Cu5YBa2S6 (C2/m, monoclinic) by r²SCAN -> electronic contribution to the dielectric constant 7.25, ε_ion 7.90, refractive index (RI) 2.69, double refraction 0.150, below-bandgap Fresnel reflectance 0.210, αe 45.5 Å³ per formula unit